Relaxed structures from a DFT study of a Ga vacancy near the interface of pseudomorphic Al0.25Ga0.75N on GaN(0001)

They can include metastable forms and reference structures, such as a clean host or a free molecule. Learned potentials proposed many of the starting structures, and made any amorphous part.

A periodic cell (Al20Ga139N160, charge +3), relaxed in r2SCAN:
319
Lattice="12.7344 0 0 0 11.0283 0 0 0 25.7721" pbc="T T T"
N 3.131 1.828 0.708
N 6.335 1.832 0.716
N 9.497 1.839 0.652
N 12.711 1.826 0.691
N 4.767 4.596 0.714
N 7.949 4.583 0.709
N 6.357 7.348 0.665
N 9.553 7.325 0.718
N 12.727 7.338 0.678
N 3.163 7.356 0.726
N 4.752 10.103 0.718
N 7.946 10.093 0.709
N 11.121 10.065 0.713
N 1.559 4.56 0.757
N 11.166 4.551 0.755
N 1.566 10.141 0.76
Ga 11.103 0.898 0.856
Ga 4.735 0.912 1.33
Ga 7.916 0.898 1.303
Ga 3.188 3.672 1.34
Ga 6.352 3.673 1.335
Ga 9.537 3.675 1.307
Ga 1.582 6.416 1.333
Ga 4.768 6.44 1.33
Ga 7.936 6.427 1.313
Ga 11.152 6.407 1.334
Ga 0 9.162 1.315
Ga 6.341 9.175 1.326
Ga 9.516 9.157 1.317
Ga 1.534 0.951 1.381
Ga 0.002 3.606 1.393
Ga 3.162 9.195 1.353
N 4.708 0.922 3.293
N 7.934 0.893 3.271
N 3.231 3.696 3.293
N 6.376 3.673 3.295
N 9.567 3.66 3.272
N 11.18 6.342 3.302
N 1.59 6.386 3.295
N 7.948 6.433 3.278
N 4.768 6.465 3.29
N 0 9.172 3.28
N 3.115 9.249 3.311
N 6.346 9.199 3.288
N 9.53 9.156 3.282
N 1.377 1.153 3.453
N 0.108 3.371 3.455
Ga 6.29 1.843 3.935
Ga 4.798 4.631 3.94
Ga 7.933 4.625 3.936
Ga 9.552 7.261 3.936
Ga 3.169 7.373 3.937
Ga 6.356 7.367 3.939
Ga 4.749 10.114 3.942
Ga 7.931 10.084 3.947
N 0.126 1.907 3.983
Ga 3.171 1.906 3.977
Ga 9.241 1.99 4.03
Ga 11.181 4.487 3.969
Ga 1.662 4.557 3.972
Ga 0.029 7.28 3.95
Ga 11.132 9.752 4.032
Ga 1.525 10.171 3.972
N 0.102 1.894 5.566
N 6.396 1.843 5.875
N 9.57 1.844 5.863
N 3.233 1.867 5.9
N 1.644 4.622 5.897
N 4.809 4.613 5.885
N 7.988 4.598 5.876
N 11.171 4.589 5.887
N 0.017 7.362 5.884
N 3.199 7.372 5.881
N 6.387 7.36 5.883
N 9.575 7.354 5.875
N 1.598 10.13 5.891
N 4.789 10.121 5.885
N 7.971 10.109 5.881
N 11.16 10.113 5.864
Ga 11.206 0.95 6.407
Ga 1.649 0.943 6.482
Ga 4.806 0.922 6.548
Ga 0.056 3.708 6.482
Ga 6.388 3.685 6.54
Ga 4.793 6.448 6.538
Ga 7.969 6.441 6.54
Ga 11.164 6.439 6.54
Ga 1.624 6.455 6.548
Ga 3.205 9.202 6.538
Ga 6.369 9.19 6.541
Ga 7.956 0.9 6.555
Ga 3.231 3.701 6.559
Ga 9.574 3.708 6.557
Ga 0.041 9.187 6.559
Ga 9.536 9.184 6.554
N 1.599 0.94 8.422
N 11.188 0.941 8.364
N 0.025 3.668 8.424
N 4.798 0.926 8.481
N 7.983 0.924 8.476
N 3.21 3.689 8.486
N 6.389 3.683 8.479
N 9.57 3.682 8.474
N 1.607 6.444 8.481
N 4.791 6.445 8.478
N 7.979 6.44 8.476
N 11.162 6.436 8.472
N 0.015 9.198 8.476
N 3.197 9.203 8.477
N 6.384 9.198 8.478
N 9.57 9.199 8.476
Ga 0.022 1.846 9.109
Ga 3.201 1.848 9.117
Ga 6.386 1.848 9.137
Ga 9.586 1.839 9.1
Ga 1.613 4.601 9.12
Ga 4.798 4.61 9.138
Ga 7.976 4.604 9.136
Ga 11.17 4.596 9.116
Ga 0.016 7.356 9.134
Ga 3.201 7.362 9.135
Ga 6.383 7.359 9.132
Ga 9.57 7.353 9.134
Ga 1.609 10.128 9.117
Ga 4.793 10.117 9.135
Ga 7.97 10.113 9.137
Ga 11.164 10.133 9.102
N 0.012 1.84 11.049
N 9.574 1.838 11.041
N 11.158 10.127 11.046
N 3.194 1.841 11.057
N 6.384 1.841 11.075
N 1.603 4.6 11.062
N 4.789 4.603 11.077
N 7.979 4.601 11.074
N 11.16 4.599 11.057
N 0.012 7.36 11.068
N 3.196 7.356 11.075
N 6.382 7.357 11.07
N 9.567 7.355 11.072
N 1.602 10.123 11.058
N 4.791 10.115 11.075
N 7.971 10.115 11.073
Ga 1.605 0.927 11.718
Ga 4.786 0.925 11.721
Ga 7.979 0.926 11.717
Ga 11.157 0.926 11.718
Ga 0.014 3.679 11.707
Ga 3.195 3.679 11.717
Ga 6.382 3.682 11.716
Ga 9.569 3.675 11.713
Ga 1.602 6.438 11.721
Ga 4.79 6.441 11.726
Ga 7.971 6.439 11.726
Ga 11.158 6.436 11.721
Ga 0.011 9.2 11.712
Ga 3.193 9.198 11.71
Ga 6.379 9.193 11.726
Ga 9.568 9.198 11.706
N 0.008 3.676 13.645
N 3.189 9.194 13.649
N 9.562 9.194 13.645
N 1.629 0.941 13.669
N 4.752 0.941 13.672
N 8.002 0.941 13.669
N 11.121 0.94 13.668
N 3.19 3.643 13.669
N 9.561 3.64 13.666
N 6.376 3.679 13.653
N 1.568 6.452 13.672
N 4.814 6.455 13.676
N 7.937 6.454 13.675
N 11.182 6.451 13.671
N 0.006 9.159 13.665
N 6.376 9.158 13.676
Ga 0.008 1.841 14.297
Al 3.19 1.841 14.281
Ga 6.376 1.84 14.294
Al 9.56 1.84 14.282
Ga 1.599 4.597 14.294
Ga 4.783 4.598 14.295
Ga 7.969 4.596 14.295
Ga 11.151 4.595 14.294
Al 0.007 7.355 14.279
Ga 3.19 7.356 14.295
Al 6.375 7.354 14.285
Ga 9.56 7.356 14.294
Ga 1.598 10.113 14.295
Ga 4.781 10.112 14.295
Ga 7.969 10.112 14.294
Ga 11.151 10.112 14.296
N 3.185 1.838 16.174
N 9.556 1.837 16.176
N 6.371 1.873 16.25
N 1.563 4.577 16.249
N 4.809 4.577 16.249
N 7.933 4.576 16.25
N 11.177 4.576 16.25
N 0.003 7.354 16.172
N 3.186 7.388 16.249
N 6.37 7.352 16.177
N 9.555 7.389 16.249
N 4.746 10.091 16.249
N 0.002 1.873 16.252
N 1.624 10.092 16.25
N 7.994 10.092 16.25
N 11.115 10.092 16.251
Al 0.003 3.675 16.85
Al 6.369 3.676 16.847
Ga 11.152 6.437 16.849
Al 3.185 9.19 16.848
Al 9.554 9.19 16.85
Ga 1.6 0.923 16.853
Ga 4.771 0.922 16.85
Ga 7.968 0.923 16.853
Ga 11.139 0.922 16.855
Ga 3.186 3.669 16.851
Ga 9.553 3.668 16.853
Ga 1.588 6.437 16.851
Ga 4.783 6.436 16.852
Ga 7.956 6.436 16.85
Ga 0.002 9.182 16.854
Ga 6.369 9.183 16.851
N 6.363 3.674 18.743
N 12.733 3.672 18.748
N 3.181 9.187 18.744
N 9.55 9.187 18.748
N 1.621 0.936 18.818
N 4.738 0.935 18.812
N 7.99 0.936 18.817
N 11.107 0.934 18.822
N 3.181 3.636 18.812
N 9.549 3.634 18.817
N 1.557 6.449 18.814
N 4.804 6.449 18.814
N 7.924 6.449 18.812
N 11.175 6.449 18.812
N 6.363 9.15 18.813
N 12.731 9.148 18.819
Al 3.182 1.837 19.408
Ga 6.36 1.842 19.405
Al 9.547 1.835 19.413
Ga 12.731 1.841 19.411
Ga 1.587 4.59 19.407
Ga 4.776 4.59 19.409
Ga 7.949 4.589 19.405
Ga 11.146 4.59 19.404
Al 6.363 7.349 19.407
Al 12.733 7.346 19.411
Ga 3.18 7.356 19.41
Ga 9.549 7.352 19.405
Ga 1.596 10.102 19.406
Ga 4.765 10.104 19.409
Ga 7.959 10.102 19.404
Ga 11.135 10.101 19.412
N 3.176 1.836 21.306
N 9.543 1.833 21.321
N 6.358 7.347 21.304
N 12.73 7.343 21.312
N 6.353 1.871 21.375
N 12.725 1.869 21.393
N 1.555 4.571 21.377
N 4.798 4.571 21.379
N 7.917 4.57 21.375
N 11.17 4.572 21.375
N 3.175 7.386 21.381
N 9.546 7.379 21.376
N 1.619 10.084 21.376
N 4.731 10.087 21.379
N 7.981 10.082 21.374
N 11.104 10.083 21.394
Ga 1.6 0.913 21.954
Ga 4.756 0.918 21.968
Ga 7.943 0.912 21.951
Ga 11.126 0.915 21.961
Ga 3.176 3.664 21.973
Al 6.356 3.671 21.965
Ga 9.543 3.676 21.956
Al 12.73 3.679 21.959
Ga 1.584 6.427 21.971
Ga 4.772 6.432 21.965
Ga 7.942 6.431 21.96
Ga 11.143 6.429 21.967
Ga 0.004 9.171 21.959
Al 3.175 9.184 21.974
Ga 6.353 9.176 21.96
Al 9.534 9.176 21.957
N 1.623 0.929 23.932
N 4.716 0.934 23.944
N 7.962 0.927 23.926
N 9.543 3.643 23.935
N 6.353 3.669 23.87
N 12.729 3.679 23.867
N 1.552 6.437 23.948
N 4.796 6.45 23.936
N 7.91 6.447 23.933
N 11.171 6.436 23.946
N 0.005 9.134 23.943
N 6.348 9.144 23.932
N 3.163 9.187 23.884
N 9.527 9.167 23.866
N 11.09 0.926 23.99
N 3.169 3.626 23.952
Ga 6.337 1.838 24.517
Ga 0.024 1.854 24.454
Al 9.493 1.851 24.475
Ga 1.581 4.584 24.542
Ga 4.767 4.593 24.521
Ga 7.935 4.592 24.512
Ga 11.147 4.58 24.532
Al 6.352 7.347 24.528
Ga 9.538 7.329 24.518
Al 12.732 7.331 24.537
Ga 3.174 7.351 24.529
Ga 11.126 10.045 24.458
Ga 1.589 10.111 24.539
Ga 4.757 10.101 24.524
Ga 7.938 10.094 24.509
Al 3.167 1.832 24.551

A periodic cell (Al20Ga139N160, charge +3), relaxed in r2SCAN:
319
Lattice="12.7344 0 0 0 11.0283 0 0 0 25.7721" pbc="T T T"
N 0.022 1.826 0.691
N 3.235 1.838 0.652
N 6.398 1.832 0.716
N 9.602 1.828 0.708
N 4.784 4.583 0.709
N 7.966 4.595 0.714
N 0.005 7.337 0.678
N 3.18 7.324 0.718
N 6.376 7.348 0.665
N 9.57 7.356 0.726
N 1.612 10.064 0.713
N 4.787 10.092 0.708
N 7.981 10.102 0.718
N 1.567 4.551 0.755
N 11.174 4.559 0.757
N 11.167 10.14 0.76
Ga 1.629 0.898 0.858
Ga 4.817 0.898 1.302
Ga 7.997 0.912 1.329
Ga 3.196 3.675 1.307
Ga 6.381 3.673 1.335
Ga 9.545 3.672 1.34
Ga 1.581 6.406 1.334
Ga 4.796 6.427 1.313
Ga 7.965 6.439 1.33
Ga 11.151 6.415 1.333
Ga 3.217 9.156 1.317
Ga 6.392 9.175 1.326
Ga 12.733 9.162 1.315
Ga 11.199 0.95 1.381
Ga 12.731 3.605 1.393
Ga 9.57 9.195 1.352
N 4.799 0.892 3.271
N 8.025 0.922 3.293
N 3.166 3.66 3.272
N 6.357 3.674 3.295
N 9.502 3.696 3.293
N 1.553 6.342 3.303
N 4.785 6.433 3.278
N 11.143 6.385 3.295
N 7.965 6.464 3.29
N -0.001 9.171 3.28
N 3.203 9.157 3.282
N 6.387 9.199 3.288
N 9.618 9.249 3.311
N 11.356 1.153 3.452
N 12.626 3.369 3.455
Ga 6.442 1.843 3.935
Ga 4.8 4.625 3.936
Ga 7.935 4.631 3.94
Ga 3.182 7.262 3.936
Ga 6.377 7.367 3.939
Ga 9.564 7.373 3.937
Ga 4.803 10.084 3.947
Ga 7.984 10.114 3.942
Ga 9.562 1.905 3.977
N 12.608 1.908 3.982
Ga 3.491 1.989 4.03
Ga 1.553 4.488 3.969
Ga 11.072 4.556 3.973
Ga 12.705 7.28 3.95
Ga 1.601 9.756 4.031
Ga 11.208 10.171 3.972
N 12.632 1.894 5.566
N 3.164 1.845 5.864
N 6.339 1.843 5.875
N 9.502 1.867 5.9
N 1.564 4.59 5.887
N 4.746 4.599 5.876
N 7.926 4.613 5.885
N 11.091 4.622 5.897
N 3.16 7.354 5.875
N 6.347 7.36 5.883
N 9.535 7.372 5.881
N 12.717 7.362 5.885
N 1.574 10.114 5.864
N 4.763 10.11 5.881
N 7.945 10.121 5.885
N 11.136 10.13 5.89
Ga 1.528 0.951 6.407
Ga 7.928 0.922 6.548
Ga 11.086 0.943 6.482
Ga 6.346 3.686 6.54
Ga 12.679 3.709 6.483
Ga 1.57 6.44 6.54
Ga 4.765 6.441 6.54
Ga 7.941 6.449 6.538
Ga 11.111 6.455 6.548
Ga 6.365 9.191 6.541
Ga 9.529 9.202 6.538
Ga 4.778 0.9 6.555
Ga 3.16 3.708 6.557
Ga 9.503 3.702 6.559
Ga 3.198 9.184 6.554
Ga 12.693 9.188 6.559
N 1.546 0.942 8.365
N 11.135 0.941 8.422
N 12.709 3.668 8.424
N 4.752 0.924 8.476
N 7.937 0.927 8.481
N 3.164 3.683 8.474
N 6.346 3.684 8.479
N 9.525 3.69 8.487
N 1.573 6.437 8.472
N 4.756 6.441 8.476
N 7.944 6.445 8.478
N 11.127 6.444 8.481
N 3.164 9.199 8.476
N 6.351 9.198 8.478
N 9.537 9.203 8.477
N 12.719 9.198 8.476
Ga 3.149 1.84 9.1
Ga 6.349 1.848 9.137
Ga 9.534 1.849 9.118
Ga 12.713 1.846 9.11
Ga 1.565 4.597 9.117
Ga 4.759 4.604 9.136
Ga 7.937 4.61 9.138
Ga 11.122 4.602 9.12
Ga 3.165 7.353 9.134
Ga 6.352 7.36 9.132
Ga 9.534 7.362 9.135
Ga 12.719 7.357 9.134
Ga 1.571 10.134 9.102
Ga 4.764 10.113 9.137
Ga 7.942 10.117 9.135
Ga 11.126 10.129 9.117
N 3.161 1.839 11.041
N 12.723 1.841 11.049
N 1.577 10.127 11.046
N 6.351 1.841 11.075
N 9.541 1.841 11.057
N 1.575 4.599 11.057
N 4.757 4.601 11.074
N 7.946 4.603 11.077
N 11.132 4.601 11.062
N 3.169 7.356 11.072
N 6.353 7.357 11.07
N 9.539 7.357 11.075
N 12.723 7.361 11.068
N 4.764 10.115 11.073
N 7.944 10.116 11.075
N 11.133 10.123 11.058
Ga 1.578 0.927 11.719
Ga 4.756 0.926 11.718
Ga 7.949 0.925 11.721
Ga 11.13 0.927 11.718
Ga 3.166 3.676 11.713
Ga 6.353 3.682 11.716
Ga 9.54 3.679 11.717
Ga 12.72 3.679 11.707
Ga 1.577 6.437 11.721
Ga 4.763 6.44 11.726
Ga 7.945 6.441 11.727
Ga 11.133 6.439 11.721
Ga 3.167 9.199 11.706
Ga 6.356 9.193 11.727
Ga 9.541 9.198 11.71
Ga 12.724 9.2 11.713
N 12.726 3.677 13.646
N 3.172 9.195 13.646
N 9.546 9.195 13.649
N 1.613 0.94 13.668
N 4.733 0.941 13.669
N 7.983 0.941 13.672
N 11.106 0.941 13.669
N 3.173 3.641 13.666
N 9.544 3.643 13.67
N 6.358 3.679 13.653
N 1.553 6.451 13.671
N 4.797 6.454 13.676
N 7.921 6.455 13.676
N 11.167 6.453 13.672
N 6.358 9.158 13.676
N 12.728 9.16 13.665
Al 3.175 1.841 14.282
Ga 6.359 1.841 14.294
Al 9.544 1.841 14.281
Ga 12.727 1.841 14.297
Ga 1.583 4.595 14.294
Ga 4.766 4.596 14.295
Ga 7.952 4.598 14.295
Ga 11.136 4.597 14.295
Ga 3.175 7.356 14.294
Al 6.36 7.355 14.285
Ga 9.545 7.356 14.295
Al 12.727 7.356 14.279
Ga 1.584 10.113 14.296
Ga 4.765 10.112 14.295
Ga 7.953 10.113 14.295
Ga 11.137 10.113 14.295
N 3.179 1.838 16.176
N 9.55 1.838 16.174
N 6.364 1.873 16.25
N 1.557 4.576 16.25
N 4.801 4.576 16.25
N 7.926 4.577 16.249
N 11.172 4.577 16.249
N 3.18 7.389 16.25
N 6.364 7.352 16.177
N 9.549 7.388 16.249
N 12.731 7.354 16.173
N 7.988 10.092 16.249
N 12.732 1.873 16.252
N 1.619 10.093 16.251
N 4.74 10.092 16.25
N 11.11 10.092 16.25
Al 6.365 3.676 16.847
Ga 1.582 6.437 16.85
Al 3.18 9.19 16.85
Al 9.549 9.19 16.848
Ga 1.595 0.922 16.856
Ga 4.766 0.923 16.853
Ga 7.963 0.922 16.85
Ga 11.134 0.923 16.853
Ga 3.18 3.668 16.853
Ga 9.548 3.669 16.851
Al 12.731 3.675 16.85
Ga 4.779 6.436 16.851
Ga 7.951 6.436 16.852
Ga 11.146 6.437 16.851
Ga 6.365 9.183 16.851
Ga 12.732 9.183 16.854
N 0 3.671 18.748
N 6.37 3.674 18.743
N 3.183 9.187 18.748
N 9.552 9.187 18.744
N 1.627 0.934 18.822
N 4.744 0.936 18.817
N 7.995 0.935 18.812
N 11.113 0.935 18.818
N 3.185 3.634 18.817
N 9.552 3.635 18.812
N 1.559 6.449 18.812
N 4.81 6.449 18.812
N 7.929 6.449 18.814
N 11.177 6.449 18.814
N 0.002 9.148 18.819
N 6.37 9.15 18.813
Ga 0.002 1.841 19.411
Al 3.187 1.835 19.413
Ga 6.373 1.842 19.405
Al 9.552 1.837 19.408
Ga 1.588 4.59 19.404
Ga 4.785 4.589 19.405
Ga 7.957 4.589 19.409
Ga 11.146 4.59 19.407
Al 0.001 7.346 19.411
Al 6.371 7.349 19.407
Ga 3.185 7.352 19.405
Ga 9.553 7.356 19.41
Ga 1.598 10.101 19.412
Ga 4.775 10.102 19.404
Ga 7.968 10.104 19.409
Ga 11.137 10.102 19.406
N 3.19 1.832 21.321
N 9.557 1.836 21.306
N 0.003 7.342 21.312
N 6.375 7.346 21.304
N 0.009 1.868 21.393
N 6.38 1.871 21.375
N 1.563 4.572 21.375
N 4.816 4.57 21.375
N 7.936 4.571 21.379
N 11.178 4.571 21.377
N 3.187 7.378 21.376
N 9.559 7.386 21.381
N 1.629 10.082 21.394
N 4.752 10.082 21.374
N 8.002 10.086 21.379
N 11.114 10.084 21.376
Ga 1.607 0.915 21.961
Ga 4.79 0.912 21.951
Ga 7.977 0.917 21.968
Ga 11.133 0.912 21.954
Al 0.003 3.679 21.959
Ga 3.189 3.675 21.956
Al 6.377 3.671 21.965
Ga 9.557 3.663 21.973
Ga 1.59 6.428 21.967
Ga 4.791 6.431 21.96
Ga 7.961 6.431 21.965
Ga 11.149 6.427 21.971
Al 3.198 9.175 21.957
Ga 6.38 9.176 21.96
Al 9.558 9.184 21.974
Ga 12.729 9.171 21.959
N 4.771 0.926 23.926
N 8.016 0.933 23.944
N 11.11 0.928 23.932
N 3.19 3.643 23.935
N 0.004 3.678 23.867
N 6.379 3.669 23.87
N 1.561 6.436 23.946
N 4.823 6.447 23.933
N 7.937 6.449 23.936
N 11.181 6.436 23.948
N 6.384 9.144 23.931
N 12.728 9.133 23.943
N 3.205 9.166 23.866
N 9.569 9.187 23.884
N 1.643 0.926 23.989
N 9.564 3.626 23.952
Ga 6.396 1.837 24.517
Al 3.24 1.85 24.475
Ga 12.709 1.853 24.454
Ga 1.586 4.579 24.532
Ga 4.798 4.592 24.512
Ga 7.966 4.592 24.521
Ga 11.152 4.583 24.542
Al 0.001 7.331 24.537
Ga 3.195 7.328 24.518
Al 6.381 7.347 24.528
Ga 9.559 7.351 24.529
Ga 1.607 10.045 24.458
Ga 4.795 10.093 24.509
Ga 7.976 10.1 24.524
Ga 11.144 10.11 24.539
Al 9.566 1.831 24.551

A periodic cell (Al20Ga139N160, charge +1, net moment 2 μB), relaxed in r2SCAN:
319
Lattice="12.7344 0 0 0 11.0283 0 0 0 25.7721" pbc="T T T"
N 6.345 1.836 0.71
N 9.524 1.817 0.668
N 12.653 1.797 0.708
N 3.161 1.85 0.667
N 1.589 4.587 0.715
N 4.783 4.602 0.711
N 7.968 4.578 0.716
N 11.166 4.567 0.733
N 6.367 7.345 0.668
N 9.554 7.327 0.716
N 3.171 7.366 0.723
N 12.728 7.358 0.676
N 1.571 10.14 0.735
N 4.756 10.109 0.714
N 7.943 10.092 0.707
N 11.111 10.093 0.716
Ga 4.749 0.922 1.328
Ga 7.93 0.902 1.327
Ga 1.55 0.971 1.284
Ga 0.021 3.619 1.296
Ga 9.557 3.648 1.328
Ga 3.197 3.684 1.331
Ga 6.369 3.672 1.344
Ga 1.578 6.437 1.331
Ga 4.775 6.445 1.335
Ga 7.951 6.419 1.336
Ga 11.154 6.414 1.338
Ga 6.348 9.176 1.331
Ga 9.523 9.16 1.342
Ga 12.714 9.194 1.331
Ga 11.067 0.881 1.384
Ga 3.161 9.209 1.351
N 4.739 0.932 3.289
N 7.94 0.892 3.28
N 1.435 1.232 3.284
N 0.196 3.396 3.288
N 9.617 3.585 3.286
N 3.236 3.717 3.289
N 6.391 3.674 3.297
N 11.19 6.348 3.299
N 1.572 6.441 3.292
N 7.971 6.4 3.293
N 4.766 6.468 3.292
N 9.53 9.149 3.291
N 6.335 9.181 3.288
N 3.108 9.272 3.307
N 12.682 9.258 3.29
N 0.428 2.092 3.819
Ga 9.614 1.709 3.876
Ga 6.368 1.837 3.93
Ga 11.195 4.485 3.95
Ga 4.821 4.632 3.937
Ga 8.003 4.554 3.93
Ga 6.378 7.347 3.935
Ga 9.572 7.306 3.93
Ga 3.167 7.395 3.93
Ga 12.721 7.376 3.94
Ga 4.754 10.121 3.936
Ga 7.934 10.081 3.923
Ga 11.063 10.203 3.881
Ga 3.221 1.918 3.963
Ga 1.676 4.618 3.958
Ga 1.504 10.201 3.954
N 9.57 1.816 5.84
N 11.133 10.129 5.843
N 6.375 1.839 5.878
N 3.195 1.855 5.893
N 1.611 4.611 5.889
N 4.794 4.606 5.886
N 7.987 4.582 5.877
N 11.176 4.58 5.876
N 6.38 7.35 5.883
N 9.566 7.342 5.876
N 0.006 7.372 5.882
N 3.188 7.371 5.878
N 1.586 10.145 5.88
N 4.776 10.117 5.884
N 7.956 10.101 5.873
N 0.007 1.845 6.133
Ga 4.789 0.923 6.533
Ga 7.967 0.912 6.508
Ga 11.133 0.91 6.538
Ga 3.205 3.693 6.546
Ga 6.385 3.677 6.526
Ga 9.574 3.653 6.51
Ga 4.783 6.445 6.527
Ga 7.972 6.425 6.521
Ga 11.155 6.431 6.52
Ga 1.6 6.455 6.531
Ga 3.182 9.207 6.523
Ga 6.368 9.188 6.525
Ga 9.551 9.187 6.508
Ga 12.723 9.215 6.514
Ga 1.619 0.933 6.56
Ga 0.028 3.698 6.559
N 1.614 0.92 8.507
N 4.784 0.924 8.479
N 7.968 0.922 8.461
N 11.14 0.915 8.493
N 0.015 3.696 8.508
N 3.194 3.684 8.487
N 6.377 3.679 8.476
N 9.565 3.671 8.462
N 1.599 6.442 8.476
N 4.78 6.44 8.475
N 7.966 6.431 8.47
N 11.149 6.432 8.468
N 0.001 9.2 8.465
N 3.184 9.198 8.474
N 6.37 9.193 8.474
N 9.557 9.19 8.463
Ga 0.007 1.841 9.117
Ga 3.199 1.846 9.135
Ga 6.379 1.839 9.117
Ga 9.554 1.838 9.123
Ga 1.607 4.609 9.137
Ga 4.788 4.603 9.123
Ga 7.973 4.594 9.113
Ga 11.146 4.6 9.126
Ga 0.003 7.359 9.113
Ga 3.191 7.36 9.121
Ga 6.376 7.354 9.115
Ga 9.557 7.352 9.112
Ga 1.594 10.111 9.129
Ga 4.781 10.114 9.12
Ga 7.965 10.112 9.111
Ga 11.144 10.108 9.125
N 0.004 1.838 11.073
N 3.192 1.843 11.079
N 6.374 1.837 11.069
N 9.553 1.841 11.069
N 1.603 4.603 11.083
N 4.781 4.6 11.073
N 7.969 4.597 11.066
N 11.142 4.599 11.076
N 0.003 7.355 11.062
N 3.189 7.354 11.072
N 6.373 7.354 11.064
N 9.555 7.352 11.065
N 1.592 10.11 11.078
N 4.781 10.113 11.071
N 7.961 10.113 11.065
N 11.148 10.11 11.075
Ga 1.596 0.923 11.716
Ga 4.781 0.922 11.718
Ga 7.964 0.92 11.715
Ga 11.145 0.922 11.714
Ga 0.004 3.678 11.705
Ga 3.192 3.68 11.723
Ga 6.374 3.678 11.703
Ga 9.554 3.676 11.718
Ga 1.594 6.441 11.718
Ga 4.782 6.438 11.715
Ga 7.963 6.435 11.711
Ga 11.147 6.438 11.714
Ga 0.002 9.189 11.719
Ga 3.188 9.193 11.707
Ga 6.372 9.19 11.711
Ga 9.552 9.191 11.703
N 6.369 3.677 13.648
N 9.551 9.19 13.648
N 1.624 0.938 13.674
N 4.747 0.938 13.675
N 7.991 0.937 13.672
N 11.113 0.937 13.673
N 3.186 3.643 13.678
N 9.552 3.641 13.674
N 0.001 3.678 13.65
N 1.562 6.454 13.675
N 4.808 6.453 13.673
N 7.93 6.451 13.669
N 11.175 6.453 13.672
N 0 9.155 13.675
N 3.185 9.192 13.651
N 6.369 9.155 13.67
Ga 0.001 1.839 14.291
Al 3.185 1.839 14.28
Ga 6.369 1.84 14.292
Al 9.552 1.838 14.278
Ga 1.592 4.597 14.292
Ga 4.779 4.597 14.292
Ga 7.96 4.596 14.291
Ga 11.144 4.596 14.291
Al 0 7.353 14.281
Ga 3.185 7.354 14.293
Al 6.369 7.353 14.277
Ga 9.552 7.353 14.29
Ga 1.593 10.11 14.292
Ga 4.777 10.11 14.292
Ga 7.96 10.109 14.291
Ga 11.142 10.11 14.291
N 3.182 1.838 16.174
N 9.549 1.837 16.172
N 6.366 1.874 16.248
N 12.733 1.873 16.248
N 1.559 4.577 16.249
N 4.806 4.577 16.248
N 7.927 4.577 16.247
N 11.172 4.577 16.247
N 3.182 7.388 16.249
N 6.366 7.352 16.171
N 9.55 7.387 16.247
N 12.733 7.352 16.174
N 1.621 10.091 16.248
N 4.743 10.091 16.248
N 7.988 10.091 16.247
N 11.11 10.09 16.248
Ga 7.963 0.922 16.85
Al 6.366 3.676 16.847
Ga 9.549 3.669 16.85
Al 12.732 3.676 16.847
Al 3.181 9.19 16.848
Al 9.548 9.189 16.846
Ga 1.596 0.922 16.851
Ga 4.767 0.922 16.851
Ga 11.134 0.922 16.851
Ga 3.182 3.669 16.851
Ga 1.584 6.436 16.852
Ga 4.78 6.437 16.851
Ga 7.951 6.436 16.85
Ga 11.147 6.436 16.852
Ga 6.365 9.182 16.851
Ga 12.732 9.182 16.851
N 6.363 3.675 18.741
N 12.73 3.675 18.741
N 3.178 9.189 18.741
N 9.545 9.187 18.74
N 1.62 0.937 18.811
N 4.737 0.936 18.81
N 7.986 0.936 18.809
N 11.104 0.935 18.81
N 3.179 3.637 18.811
N 9.547 3.636 18.809
N 7.922 6.45 18.81
N 1.554 6.451 18.812
N 4.804 6.452 18.81
N 11.172 6.45 18.811
N 12.73 9.15 18.811
N 6.362 9.15 18.81
Al 3.178 1.837 19.41
Ga 6.362 1.843 19.409
Al 9.544 1.836 19.407
Ga 12.729 1.843 19.409
Ga 1.582 4.591 19.412
Ga 4.777 4.591 19.41
Ga 7.95 4.59 19.41
Ga 11.144 4.59 19.411
Ga 3.179 7.358 19.412
Al 6.363 7.35 19.41
Ga 9.546 7.355 19.411
Al 12.73 7.35 19.412
Ga 1.592 10.104 19.411
Ga 4.764 10.104 19.411
Ga 7.959 10.103 19.41
Ga 11.132 10.102 19.408
N 3.174 1.836 21.304
N 9.54 1.836 21.3
N 6.361 7.348 21.302
N 12.728 7.35 21.307
N 6.358 1.873 21.372
N 12.724 1.872 21.373
N 1.552 4.574 21.375
N 4.803 4.575 21.372
N 7.922 4.572 21.373
N 11.17 4.572 21.375
N 3.176 7.389 21.375
N 9.545 7.384 21.373
N 1.615 10.089 21.376
N 4.733 10.087 21.373
N 7.984 10.086 21.372
N 11.101 10.082 21.371
Ga 1.589 0.921 21.969
Ga 4.761 0.919 21.969
Ga 7.955 0.918 21.968
Ga 11.122 0.915 21.957
Ga 3.179 3.668 21.968
Al 6.361 3.673 21.971
Ga 9.545 3.664 21.971
Al 12.728 3.672 21.972
Ga 1.579 6.436 21.972
Ga 4.775 6.436 21.971
Ga 7.946 6.432 21.971
Ga 11.143 6.432 21.973
Al 3.174 9.189 21.975
Ga 6.358 9.179 21.969
Al 9.541 9.183 21.971
Ga 12.726 9.181 21.973
N 1.609 0.942 23.939
N 4.726 0.937 23.931
N 7.978 0.932 23.93
N 11.083 0.925 23.918
N 3.18 3.638 23.93
N 9.549 3.627 23.938
N 6.362 3.673 23.868
N 12.729 3.665 23.875
N 7.917 6.445 23.933
N 11.174 6.443 23.939
N 1.549 6.452 23.937
N 4.8 6.455 23.933
N 6.353 9.145 23.93
N 3.167 9.192 23.875
N 9.538 9.178 23.869
N 12.723 9.15 23.941
Al 3.173 1.842 24.53
Ga 6.353 1.839 24.524
Al 9.536 1.825 24.531
Ga 12.696 1.823 24.507
Ga 1.587 4.591 24.521
Ga 4.777 4.595 24.525
Ga 7.952 4.585 24.529
Ga 11.144 4.584 24.53
Al 6.361 7.347 24.538
Ga 9.544 7.343 24.53
Ga 3.176 7.358 24.532
Al 12.726 7.351 24.542
Ga 1.582 10.112 24.532
Ga 4.761 10.105 24.528
Ga 7.948 10.098 24.524
Ga 11.119 10.101 24.523
